First-principles data

## Pb4Br4I3Cl (space group Cm)
r²SCAN+rVV10 results
average bond length from I to its 3 closest atoms: 3.217 Å
average bond length from Cl to its 3 closest atoms: 2.925 Å

## Pb4Br4ICl3 (space group Cm)
r²SCAN+rVV10 results
average bond length from I to its 3 closest atoms: 3.187 Å
average bond length from Cl to its 3 closest atoms: 2.940 Å

## Li2TeI4Br2 (space group C2)
HSE06+D3 results
average bond length from I to its 3 closest atoms: 2.954 Å
average bond length from Br to its 3 closest atoms: 2.744 Å